At the GGA-PBEsol level, YScInN3(1 0 0) [P4/nmm, #129] (film thickness 6.6 Å) shows an electron affinity of 3.30 eV.
At the HSE06 hybrid DFT level, In6PSb5(1 0 0) [C2, #5] (film thickness 6.8 Å) shows an electron affinity of 4.26 eV.
At the HISS level, an ultrathin sheet of BSe [Fmm2, #42] (3-layer) shows an electron affinity of 2.67 eV.
At the r2SCAN meta-GGA level, CuBi3O6(1 1 0) [P2/m, #10] (film thickness 9.5 Å) shows an electron affinity of 5.01 eV.
According to HSE12s, YMoN3(1 1 0) [Pmc21, #26] (film thickness 12.1 Å) has an electron affinity of 4.41 eV.
At the HSE06 hybrid DFT level, Cd2Zn2S3Te(11-20) [R3m, #160] (film thickness 4.0 Å) shows an electron affinity of 3.13 eV.
According to HISS, FeBi2F8(0 1 0) [C2/m, #12] (film thickness 7.3 Å) has an electron affinity of 2.86 eV.
According to GGA-PBEsol, PtSiS(1 0 0) [Pca21, #29] (film thickness 5.8 Å) has an electron affinity of 4.36 eV.
At the r2SCAN meta-GGA level, an ultrathin sheet of ZrSn4S10 shows an electron affinity of 5.69 eV.
According to WC, Cd6S5Te(1 0 0) [C2, #5] (film thickness 6.3 Å) has an electron affinity of 3.79 eV.
According to TASK, GeSi3(1 1 0) [I-42d, #122] (film thickness: 7.8 Å, termination: H) has an electron affinity of 2.98 eV.
At the LAK level, PbBiO2Cl(1 1 0) [Cmcm, #63] (film thickness 15.3 Å) shows an electron affinity of 2.66 eV.